DFT results

Q: What does rev-vdW-DF2 give for the band of the O-H stretch of OH bonded to Mg and Si (one mode per cell) at the reacting site after the step Mg-O-H* + HfCl4 → Mg-O-HfCl3* + HCl (earlier: MgCp2 binds at O-H and loses Cp as CpH, then H2O replaces the grafted group's Cp with OH, releasing CpH) on α-cristobalite SiO2(101) slab bearing 4.9 single silanols (≡Si-OH) per square nanometer of surface (simulation cell of 1.6 nm²) (remark: the product may have lower forms)?
A: The average length of the bonds undergoing the stretching vibration is 0.978 Å.